{"compound": "Hf3Ti4N7", "space_group": "Immm, no. 71", "method": "PET-MAD-S 1.6 (machine-learned potential)", "heat of formation [eV per atom]": -1.95}
{"compound": "Pb4SSe3", "space_group": "Pmm2", "system": "started as Pmm2", "method": "rev-vdW-DF2", "heat of formation [eV per atom]": -0.59}
{"compound": "Cd6STe5", "space_group": "P-4m2, no. 115", "method": "DFT (PBEsol)", "heat of formation [eV per atom]": -0.39}
{"compound": "ZrSi3O8", "space_group": "Fmm2, no. 42", "method": "DFT (PBE)", "remark": "doubtful: it includes the strain energy of another functional's geometry", "heat of formation [eV per atom]": -2.81}
{"compound": "KNa2AgO2", "space_group": "I4mm", "method": "DFT (PBE)", "heat of formation [eV per atom]": -1.06}
{"compound": "ordered Si1.5Ge1.5N4", "space_group": "R3, no. 146", "method": "PET-MAD-S 1.6 (machine-learned potential)", "heat of formation [eV per atom]": -0.66}
{"compound": "SnGeSe4", "space_group": "P-3m1", "method": "PBE+D3(BJ)", "heat of formation [eV per atom]": -0.24}
{"compound": "MgAl2As2", "space_group": "R-3m, no. 166", "method": "DFT (PBE)", "heat of formation [eV per atom]": -0.37}
{"compound": "CoNi3Si4", "space_group": "R3, no. 146", "method": "DFT (PBEsol)", "heat of formation [eV per atom]": -0.57}
{"compound": "PtAg2Au3", "space_group": "P4mm", "method": "DFT (PBE)", "remark": "doubtful: it includes the strain energy of another functional's geometry", "heat of formation [eV per atom]": 0.05}
{"compound": "TaGe", "space_group": "Fm-3m, no. 225", "method": "optB86b-vdW", "heat of formation [eV per atom]": 0.12}
{"compound": "Y3NiB7", "space_group": "Cmcm, no. 63", "method": "DFT (PBE)", "heat of formation [eV per atom]": -0.52}